Simulation summary

Crystal & Symmetry & Case & experimental value & Theory & Remark & Result \\
\hline
ordered CuIn$_{0.75}$Al$_{0.25}$O$_{2}$ & P2/m & +1% [001] uniaxial strain & - & DFT (r2SCAN) & - & average electron effective mass 0.50 m0 \\
CeLuB$_{6}$C$_{6}$ & R3m & - & - & PW91 & doubtful: it includes the strain energy of another functional's geometry & E$_{f}$ -0.10 eV atom⁻¹ \\
FeGa2Te4 & P-42m & -1% biaxial strain in the (001) plane & - & DFT (PBE) & - & mean density of states in a window of roughly ±0.4 eV centred on E$_{F}$ 0.395 states/eV per atom; largest local spin magnetic moment μ$_{spin}$ 3.050 μ_B; total energy per atom referenced to zero strain 1.098 meV atom⁻¹; average in-plane stress (σ$_{xx}$ + σ$_{yy}$)/2 (tensile > 0) -0.530 GPa \\
GeSe & - & 2D sheet & - & hybrid DFT (HSE06) & - & electron affinity 3.26 eV \\
CrTiHfN$_{3}$ & P3m1 & -2.4% [0001] uniaxial strain & - & DFT (PBEsol) & - & atomic volume 9.6 A^3/atom \\
B20 CoSi & P213 & -4.5% uniaxial strain along [110] & - & DFT (PBEsol) & - & atomic volume 10.3 A^3/atom \\
wurtzite AlN & P6$_{3}$mc & - & formation enthalpy = -75 kcal/mol (298 K) & DFT (PBEsol) & - & E$_{f}$ -1.50 eV atom⁻¹ \\
InFeCrO4 & R3m & - & - & DFT (PBE) & - & atomic volume 12.2 A^3/atom \\